Within optB86b-vdW, diamond cubic Si (Fd-3m) is found to have a calculated lowest direct bandgap of 2.58 eV. As measured, it has a smallest direct gap of 3.4 eV (300 K).